Pd3Sb2 in Ibam, no. 72, (010) slab, 21.7 Å film; rMS-RPBEl; electron work function 4.4 eV
CaMnNiP2 in I-4m2, no. 119, (100) slab, 5.7 Å film; hybrid DFT (HSE06) (remark: doubtful); electron work function 4.0 eV
SrNi2Ga2, (001) film, about 9 Å thick (on the ordered crystal's own axes), with Au for the outermost Ni; hybrid DFT (HSE06); electron work function 4.1 eV
Y2MnGa3 in P63/mmc, no. 194, (10-10) slab, 4.8 Å film; hybrid DFT (HSE06); electron work function 3.1 eV
Co4Ni5 in I4/mmm, no. 139, (001) slab, 6.9 Å film; DFT-PBEsol; electron work function 4.9 eV
Sr2Pd in I4/mcm, no. 140, (101) slab, 7.6 Å film; r2SCAN+SOC (remark: doubtful: the cell's symmetry or starting geometry may have kept it from a lower structure); electron work function 2.7 eV
MgLa3Zn4 in R-3m, no. 166, (10-10) slab, 4.4 Å film; DFT-PBEsol; electron work function 3.1 eV
LaCoBC in P4/nmm, no. 129, (100) slab, 9.3 Å film; vdW-DF-cx; electron work function 3.1 eV
Ta3Ru4Al in R-3m, no. 166, (11-20) slab, 10.9 Å film; r2SCAN+rVV10; electron work function 4.8 eV
TaPtCuZn in F-43m, no. 216, (110) slab, 4.3 Å film; DFT (r2SCAN); electron work function 4.6 eV
InAu2Sb in R-3m, no. 166, (11-20) slab, 10.4 Å film; vdW-DF3-opt2 (remark: doubtful: the cell's symmetry or starting geometry may have kept it from a lower structure); electron work function 4.7 eV
LaCu2GaSn in P4/nmm, (100) surface, 8.7 Å film; hybrid DFT (HSE06) (remark: doubtful: the cells may differ in a second way, such as a distortion that only some of them made, so their differences needn't come from the stated change); electron work function 4.1 eV
Pt5Ag6, (100) film, about 9 Å thick ({211} on the underlying cubic axes), with Pd for the outermost Pt; hybrid DFT (HSE06); electron work function 4.7 eV
YPd2Si2, (100)-cut slab, about 8 Å thick, with Ni for the outermost Pd; optB86b-vdW; electron work function 4.3 eV
SrCuGe in P-6m2, no. 187, (11-20) slab, 8.3 Å film; hybrid DFT (HSE06); electron work function 3.4 eV
CoSe2, (100)-cut slab, about 9 Å thick; DFT (r2SCAN); electron work function 5.2 eV